Simulation summary

| Crystal | Symmetry | Case | lab value | Theory | Remark | Result |
|---|---|---|---|---|---|---|
| Cs₂O₈PbS₂ | R3̄m, no. 166 | - | - | r²SCAN | without LO-TO splitting | highest zone-center phonon 1158 cm⁻¹ |
| AlGaNP | R3m, no. 160 | at 2 GPa | - | SCAN+rVV10 | - | volume 15.1 Å³ per atom |
| Pt2CuAl | P4/mmm | - | - | GGA-PBEsol | - | density of states within about 0.2 eV of the Fermi level 0.190 states/eV per atom; mean Fermi velocity 6.193 10⁵ m/s; Drude plasma energy (mean over directions) 4.097 eV; Drude plasma energy (in the basal plane) 3.652 eV; Drude plasma energy (along c) 4.867 eV; resistivity times mean free path, ρλ (mean over directions) 21.04 10⁻¹⁶ Ω m² |
| HfMo₂N₄Nb | P3m1, no. 156 | - | - | GGA-PBEsol | without LO-TO splitting | highest zone-center phonon 644 cm⁻¹ |
| Al₂As₂Cs₂S | C2/m, no. 12 | at 2 GPa | - | HSE06 | - | longest distance from As to its first shell of neighbours 2.491 Å; change in volume -6.235 % |
| anti-Ruddlesden-Popper Sr4Sb2O | I4/mmm | - | - | GGA-PBEsol | without LO-TO splitting | highest zone-center phonon 296 cm⁻¹ |
| AlAu | P4/nmm, no. 129 | - | - | MS2 | - | density of states within about 0.4 eV of the Fermi level 0.277 states/eV per atom |
| BiSbTi4O11 | Cm | - | - | HSE06 | - | highest zone-centre vibration of the computed cell 933.1 cm⁻¹ |
| F₂FrK | R3̄m, no. 166 | -3.6% biaxial strain in the (0001) plane | - | r²SCAN | - | lattice constant a 3.910 Å; lattice constant c 20.72 Å; density 5.450 g/cm³; mean distance to the nearest neighbour 2.773 Å; shortest distance from Fr to its first shell of neighbours 3.001 Å; longest distance from Fr to its first shell of neighbours 3.001 Å |
| S₂Se₄TeZn₇ | Cm, no. 8 | - | - | GGA-PBEsol | - | bulk modulus 66 GPa |
| BrClIY | C2, no. 5 | - | - | r²SCAN+D3(BJ) | - | volume 37.5 Å³ per atom |
| BiIn₃Se₆ | Pm, no. 6 | - | - | B1WC | - | calculated band gap 1.35 eV |
| C₃TiV₅ | R3, no. 146 | - | - | GGA-PBEsol | doubtful: the cell is unstable against strain in DFT | elastic constant C11 438.4 GPa; elastic constant C12 132.6 GPa; elastic constant C13 93.25 GPa; elastic constant C33 436.1 GPa; elastic constant C44 -65.02 GPa |
| AlBaCd | I4/mmm, no. 139 | on the lattice of BaMgAl | - | GGA-PBEsol | without LO-TO splitting | highest zone-center phonon 221 cm⁻¹ |
| ZrTaB4 | P6/mmm | 2 + 2 superlattice | - | r²SCAN | - | density 9.030 g/cm³; mean distance to the nearest neighbour 2.030 Å; lattice constant a 3.132 Å; lattice constant c 13.65 Å; mean distance from Zr to its 12 nearest neighbours 2.537 Å; mean distance from Ta to its 12 nearest neighbours 2.437 Å |
| zinc-blende BeS | F4̄3m, no. 216 | - | - | HSE06+BSE | - | binding energy of the lowest direct exciton 0.369 eV; energy of the lowest bright exciton 6.369 eV; refractive index at 589 nm with excitons 2.497 |
| SrLa2Ga3 | P4/mmm | - | - | AM05 | - | volume 27.0 Å³ per atom |
| Ba₂SnTe₃ | P3̄m1, no. 164 | - | - | PET-OMat-S (machine-learned potential) | - | formation energy -1.26 eV per atom |
| As₂Cd₂CuO₈ | P1̄, no. 2 | - | - | B3LYP | - | calculated band gap 3.86 eV |
| Rh5Ni | P4/mmm | -1% uniaxial strain along [001] | - | MACE-MPA-0 (machine-learned potential) | - | volume 13.7 Å³ per atom |
| Cs₂K₂SSe | P4mm, no. 99 | - | - | AK13 | - | extinction coefficient at 193 nm 0.910; long-wavelength refractive index (mean over directions) 1.694 |
| CN | Pnnm, no. 58 | - | - | PET-OMat-S (machine-learned potential) | - | lowest optical phonon at the zone centre (negative if imaginary) 360.8 cm⁻¹ |
| Al₂BaO₆Ti | R3̄, no. 148 | - | - | PET-OMat-S (machine-learned potential) | - | bulk modulus 109 GPa |
| BiCu₂LiS₄ | I4̄2m, no. 121 | - | - | HSE12 | doubtful | calculated band gap 0.66 eV |
| orthorhombic AgCNS | - | -2% biaxial strain in the (001) plane | - | MACE-MPA-0+D3(BJ) (machine-learned potential) | - | energy relative to the unstrained cell 1.348 meV/atom; mean in-plane stress, positive in tension -0.504 GPa |
| AlGa3Si2O10 | Pnn2 | - | - | GGA-PBEsol | - | formation energy -2.45 eV per atom |
| SnSi3Ge4 | P3m1 | at 1 GPa | - | HSE06 | - | lowest optical phonon at the zone centre (negative if imaginary) 48.72 cm⁻¹ |
| CdB2PbO6 | R-3 | - | - | SevenNet-0 (machine-learned potential) | - | elastic constant C44 30.98 GPa; Poisson's ratio (Hill average) 0.327; longitudinal speed of sound in a polycrystal 4.934 km/s; transverse speed of sound in a polycrystal 2.502 km/s; elastic Debye temperature 366.6 K |
| LiRh₂Si₂ | P4/mbm, no. 127 | - | - | r²SCAN | - | density of states within about 0.2 eV of the Fermi level 0.214 states/eV per atom |
| Mg₂O₄Si | P3̄m1, no. 164 | +2.4% uniaxial strain along [1-100], other dimensions held | unstrained Mg2O4Si (forsterite, Pnma): band gap 7.8 eV | LDA | - | calculated band gap 4.58 eV |
| CuLa₂NPt | P4/mmm, no. 123 | - | - | PET-OMat-S (machine-learned potential) | - | lowest optical phonon at the zone centre (negative if imaginary) 33.49 cm⁻¹ |
| AsIn₄NP₂ | P4̄m2, no. 115 | - | - | GGA-PBEsol | - | elastic constant C44 39.52 GPa; Poisson's ratio (Hill average) 0.318; Vickers hardness (empirical estimate) 4.657 GPa; longitudinal speed of sound in a polycrystal 4.590 km/s; transverse speed of sound in a polycrystal 2.371 km/s; elastic Debye temperature 277.6 K |